Task: estimate the r²SCAN result for Sr2RhPd3In4 in P-4m2.
Answer: imaginary part of the interband dielectric function at 3 eV 5.9 and imaginary part of the interband dielectric function at 5 eV 4.5

Q: What does r²SCAN give for MgAgAl3 in P2_1/m?
A: The ⟨q_Bader⟩(Mg) is 1.56 e, the ⟨q_Bader⟩(Ag) is -2.01 e and the ⟨q_Bader⟩(Al) is 0.15 e.